Calculated properties

- SrCa3Pt8 (Cm), Ba-on-Ca substitution (next to 1 Ca, 12 Pt and 3 Sr), 1/9 substitution: DFT (r2SCAN) substitution energy E_sub 0.5 eV
- CaPtPdIn (F-43m): MACE-MPA-0 (machine-learned potential) bulk elastic modulus 90 GPa
- KMgH9C2O10 (P-1): hybrid DFT (HSE06) cell parameter a 5.311 Å, lattice constant b 6.686 Å, cell length c 7.097 Å
- Ag2Zn3Ga2 (C2/m): GAM D(E) averaged from about 0.2 eV below to about 0.2 eV above EF 0.294 states/eV per atom
- In3GaSeS3 (Pm), neutral In vacancy (next to 1 In, 2 S and 1 Se), 32-atom cell: hybrid DFT (HSE06) calculated widest DOS gap near the Fermi level EF 1.093 eV, calculated E_gap (HOMO-LUMO) 1.093 eV, total magnetization of the cell 1 μ_B, largest atomic spin magnetic moment 0.539 μ_B
- TiVRuSn (F-43m), (110) slab, 8.9 Å slab: DFT (LDA) work function φ 4.5 eV
- CoCu4Al5 (C2/m), (010) slab, 4.0 Å slab: hybrid DFT (HSE06) magnetization M 0.1 Bohr magnetons per atom
- SrLaPt2As2 (P-3m1), (11-20) slab, 4.3 Å slab: BEEF-vdW work function φ 3.8 eV